Simulation summary

formula; symmetry; system; functional; remark; result
orthorhombic ordered Mg2Al0.5In0.5B6; Immm, No. 71; -; r2SCAN; doubtful: it includes the strain energy of another functional's geometry; formation energy per atom -0.04 eV/atom
Ba2CuHgS4; P4/mmm; Bi substituting for Hg, 1 in 4; PBEsol; -; "unit cell dimension a 4.500 Å; c-axis length 10.77 Å; average distance from the dopant site to its 2 nearest neighbors 2.581 Å; volumetric strain based on volume per atom -2.437 %"
trigonal Pt2CuAl2; P3m1, No. 156; -; LAK; -; density of electronic states g(E) within roughly 0.4 eV on either side of the Fermi level 0.405 states/eV per atom
Si2GeN4; P21/m; (010) surface, 5.9 Å film; PBE; -; VBM depth below vacuum 6.15 eV
orthorhombic RhPbBi; Ima2, No. 46; (010) face, 10.1 Å slab; PET-OMAD-S (machine-learned potential); -; surface formation energy 0.47 J/m²
HfZr3O8; P-4m2; La substituting for Zr (site 1 of 2), 8.33% La; PW91; doubtful; M_tot per cell 1 μB
Li2GaAlO4; C2/m; Cd substituting for Ga, 1 in 4; PBEsol; -; ΔE_sub 4.79 eV
hexagonal vanadium nitride; P6_3/mmc, No. 194; (10-10) face, 9.5 Å slab; LDA; doubtful: it includes the strain energy of another functional's geometry; surface formation energy 2.54 J/m²
B19 TiPt; Pmma, No. 51; (001) face, 4.8 Å slab; r2SCAN; -; computed energy gap 0.00 eV
rhombohedral Mg3Zn4O7; R3m, No. 160; v_Mg (q = 0) defect (site 2 of 3), 42-atom supercell; PBE+D3; doubtful: the moment doesn't fit the electron count, so bands are partly filled on this k-mesh; "computed widest gap in the density of states around E_F 1.255 eV; computed occupied-unoccupied gap 0.000 eV"
reidite (zirconium silicate); I4_1/a, No. 88; (001) face, 5.2 Å slab; PBE; -; CBM depth below vacuum 3.15 eV
triclinic MnSb2F12; P-1, No. 2; two-dimensional (2D) nanosheet, 2L; r2SCAN+rVV10; -; largest on-site spin moment 4.246 μB